We ran DFT (r2SCAN) on Rb2Ag2SnSe4 (C222) and found that its energy of formation is -0.7 eV per atom.

When Ta$_4$ZnGaC$_2$ (P$\bar{6}$m2) is calculated with DFT (LDA), the density of states within about 0.2 eV of the Fermi level is 0.356 states/eV per atom.

We ran PBEsol+DMFT on Pd$_6$CoAl$_2$ (Fmmm) (+1% biaxial strain in the (001) plane) and found that its largest lasting moment of a d shell in the paramagnet is 1.852 μB and its largest instantaneous moment of a d shell is 1.960 μB.

When CClN (Pmmn) is calculated with HSE06+D3, the calculated band gap is 7.4 eV.

When aluminum tetraoxycarbide (Cmc2$_1$) (+0.5% uniaxial strain along [100]) is calculated with hybrid DFT (HSE06), the onset of strong absorption (10 per μm) is 6.279 eV, the reflectance at 589 nm is 7.244 %, the refractive index at 589 nm is 1.736, the extinction coefficient at 589 nm is 0.000, the refractive index at 193 nm is 2.105 and the extinction coefficient at 193 nm is 0.163. In the lab, unstrained Al4CO4 (orthorhombic) shows a refractive index of 1.985 (at 589 nm, least principal value).

We ran hybrid DFT (HSE06) on LaGa$_2$ (P6/mmm) and found that its density of states within about 0.2 eV of the Fermi level is 0.397 states/eV per atom and its mean Fermi velocity is 6.248 10⁵ m/s.

When Ca2Ta2Ni11Pd (I4/mmm) is calculated with DFT (r2SCAN), the energy of formation is -0.1 eV per atom.

We ran DFT-PBEsol on LaHfNO$_2$ (I2$_1$2$_1$2$_1$) (at 2.5 GPa) and found that its volume is 13 Å³ per atom.